DFT results

- amorphous In-Zn oxide (In:Zn = 1:3), O atom (bonded to 1 In and 3 Zn at 1.96 to 2.13 Å) (the higher in coupling of 2 such), defect-free, quenched sample 4: HSE06 on r²SCAN geometries (remark: such values missed their lab check; a learned potential made the glass) oxygen-17 quadrupolar coupling C_Q 2.81 MHz
- a-InGaZnO (In:Ga:Zn = 1:2:1), O atom (bonded to 3 Ga; 2.86 Å from the defect) at an O vacancy (charge +2; the missing O was bonded to 3 Ga; nearest metals Ga at 2.5 Å, Ga at 2.7 Å, Ga at 3.3 Å, Zn at 3.3 Å and Zn at 3.4 Å): HSE06 on r²SCAN geometries (remark: such values missed their lab check; a learned potential made the glass; includes a lasting rearrangement of the glass) oxygen-17 quadrupolar coupling C_Q 4.93 MHz